compound  space group  functional  result
orthorhombic TmFeAl  Amm2, no. 38  r2SCAN  charge-current spin polarization Pj (majority spin positive) 11 %; minimum plasma frequency over all directions 1.74 eV; maximum plasma frequency over all directions 2.57 eV; ρ0λ 25.7 10⁻¹⁶ Ω m²; (ρλ)_min (best transport axis) 20.8 10⁻¹⁶ Ω m²; ρ × λ (worst-case axis) 40.1 10⁻¹⁶ Ω m²
LaScGe  I4/mmm  PBEsol  incompressibility 60 GPa
monoclinic Ag2CdGeTeSe3 (221) surface  Cm, no. 8  r2SCAN+rVV10  γ_surf 0.43 J m-2
cubic Ba2FeNbO6  Fm-3m, no. 225  r2SCAN  incompressibility 163 GPa
rhombohedral SrTi(BO3)2  R-3, no. 148  HSE06  total magnetic moment per atom 0.00 μB per atom
hexagonal HfTiAl (10-13) surface  P63/mmc, no. 194  r2SCAN  γ_surf 2.15 J m-2
trigonal Sr2Bi2Te5  P-3m1, no. 164  r2SCAN  rigidity modulus 16 GPa; modulus of elasticity 38 GPa
orthorhombic Zr3Tc  Immm, no. 71  r2SCAN  V/N 20.6 A^3/atom
Ba8InRh7F40  P-1  r2SCAN  rigidity modulus 28 GPa; modulus of elasticity 72 GPa
tetragonal TbMn2Si2 (105) surface  I4/mmm, no. 139  r2SCAN  γ_surf 1.63 J m-2
Mn4Co8Ga3Si  R-3m  r2SCAN  computed E_gap 0.00 eV
orthorhombic LaRh2Ge  Cmcm, no. 63  r2SCAN  specific surface energy of the easiest face in its most favourable termination 0.98 J m-2; work function of the most stable termination of the lowest-energy surface 2.43 eV